At the r²SCAN+rVV10//rev-vdW-DF2 level, MoOBr* → MoO* + Br* on Mo(321) (remark: the same calculation in rev-vdW-DF2 missed its lab check) shows an activation barrier from the adsorbed reactant of 0.02 eV.